formula; symmetry; system; functional; remark; result
Mg2Pd5Al; Pbam; Cd substituting for Mg, 1 in 8; PET-OMAD-S (machine-learned potential); -; substitution energy E_sub 0.9 eV
La8Ag6CuAu; I4/mmm; -; PET-OMat-S (machine-learned potential); -; cell volume per atom 28 Å³ per atom
Zr₄S₇Se; -; free-standing 2D crystal; HSE06; -; "theoretical largest eigenvalue gap in the neighborhood of the Fermi level 1.830 eV; theoretical occupied-unoccupied gap 1.830 eV"
Sc4RuCu2Ga; R-3m; Si substituting for Ga, 1 in 4; PBEsol; -; substitution energy E_sub -0.3 eV
tetragonal hafnium iridium silicide Hf₂IrSi₂; P4/mbm; -; HSE06; -; density of states within about 0.2 eV of the Fermi energy 0.286 states/eV per atom
tetragonal strontium lanthanum iridium germanide SrLaIr₄Ge₄; P4/mmm; Si_Ge (site 1 of 2), 1-in-16 replacement; SG4; -; density of states within about 0.4 eV of the Fermi energy 0.378 states/eV per atom
Hf2Ti2C3N; R-3m; -; PBEsol; -; cell volume per atom 11 Å³ per atom
trigonal titanium niobium aluminum carbide TiNb₇Al₄C₄; P3m1; -; PBEsol; -; "elastic modulus C33 296.8 GPa; elastic modulus C44 141.7 GPa; ν_VRH 0.227"
Na2ThAg2Se4; C2/m; (001) surface, 20.8 Å film; vdW-DF2; -; IP 4.3 eV
trigonal hafnium niobium carbide HfNb₂C₃; P3̄m1; -; PBEsol; without LO-TO splitting; highest Γ-point phonon frequency 639 cm-1
cubic francium silver indium chloride Fr₂AgInCl₆; Fm3̄m; O_Cl, 1-in-24 replacement; r²SCANh; doubtful: the run may have ended in a false, metastable or unconverged electronic or spin state; "theoretical largest eigenvalue gap in the neighborhood of the Fermi level 2.022 eV; theoretical occupied-unoccupied gap 0.000 eV; largest local spin magnetic moment μ_spin 0.735 Bohr magnetons"
Sc2VC2; C2/c; (010) surface, 19.3 Å film; AM05; -; density of states within about 0.2 eV of the Fermi energy 0.675 states/eV per atom
Cd5HgSe4Te2; Cm; neutral Se vacancy (site 4 of 4), 36-atom cell, from the pure elements; r²SCAN-L; doubtful: it includes the strain energy of another functional's geometry; formation energy E_f 2.7 eV
(101)-oriented tetragonal Nb-W-Mo compound Nb₅WMo₄ surface; P4/mmm; t_film = 6.3 Å; r2SCAN; -; "mean nearest-neighbour distance 2.622 Å; geometric slab thickness excluding atomic radii 5.487 Å; minimum atomic pair distance r_min 2.569 Å"
(110)-oriented tetragonal Hf-Nb-Ag compound Hf₂NbAg surface; P4/mmm; t_film = 9.5 Å; r²SCAN+D3(BJ)+SOC; -; theoretical bandgap 0.0 eV
tetragonal Ta-V-Co compound TaV₂Co₅; I4/mmm; -; PBEsol; -; E_form -0.2 eV per atom
(001)-oriented tetragonal Ag-Cu compound Ag₄Cu surface; P4/nmm; t_film = 19.1 Å; EAM (force field); -; surface formation energy 1.0 J m-2
(112̄0)-oriented rhombohedral Mg-Zr-Rh compound MgZr₃Rh₄ surface; R3̄m; t_film = 4.6 Å; HSE06; -; density of states within about 0.2 eV of the Fermi energy 0.565 states/eV per atom
monoclinic Pd₂Ge₂S₄TeSe; Cm; -; HSE06; -; conduction-band effective mass 0.37 m_0
orthorhombic indium gallium aluminum phosphide In₂GaAlP₄; Amm2; S_P (next to 2 Ga and 2 In), 1-in-24 replacement; r2SCAN; doubtful; substitution energy E_sub 0.4 eV
(110)-oriented pyrite-type MgTe₂ surface; -; t_film = 12.4 Å; PBEsol; -; surface formation energy 0.5 J m-2
(100)-oriented orthorhombic molybdenum cobalt nickel silicide MoCoNi₂Si₅ surface; Imm2; t_film = 3.8 Å; HSE06; -; E_vac − EF 4.8 eV
monoclinic Y₂AuP₂O; C2/m; F_O, 1-in-6 replacement; SevenNet-0 (machine-learned potential); -; substitution energy E_sub -0.2 eV
trigonal Na₂CdSTe; P3m1; Hg_Cd, 1-in-9 replacement; r2SCAN; -; "lattice parameter a 4.592 Å; c-axis lattice parameter 7.222 Å; ⟨dNN⟩ at the dopant site 2.566 Å; volume change per atom 0.047 %"
monoclinic CdZn₅SSe₅; Cm; neutral Vac_Zn (site 5 of 5), 36-site supercell, all Δμ = 0 relative to the elemental phases; r²SCAN+D3(BJ)-ATM; -; formation energy E_f 3.8 eV
hexagonal SrHOCl; P6₃mc; I_Cl, 1-in-8 replacement; r2SCAN; -; "lattice parameter a 4.167 Å; c-axis lattice parameter 10.20 Å; average bond length at the dopant site (13 nearest neighbors) 3.294 Å; volume change per atom 3.329 %"
orthorhombic Mn-Ni-Zn compound MnNi₅Zn₆; Immm; -; PBEsol; -; E_form -0.2 eV per atom
tetragonal Mn₂Pt₁₀AsP; I4/mmm; -; LDA; -; bulk modulus B 250 GPa
tetragonal Mn-Fe-Ni compound Mn₂FeNi; P4/mmm; -; r2SCAN; -; "density of states within about 0.4 eV of the Fermi energy 0.486 states/eV per atom; spin polarization near EF 71.49 %; largest local spin magnetic moment μ_spin 3.529 Bohr magnetons"
orthorhombic iron cobalt silicide FeCo₄Si₃; Cmmm; -; PBEsol; -; cell volume per atom 10 Å³ per atom
Ti3InS6; R-3; -; HSE06; -; density of states within about 0.4 eV of the Fermi energy 0.295 states/eV per atom
monoclinic indium gallium aluminum nitride In₂GaAl₃N₆; Pm; -; r²SCAN+D4; -; "theoretical largest eigenvalue gap in the neighborhood of the Fermi level 1.830 eV; theoretical occupied-unoccupied gap 1.830 eV"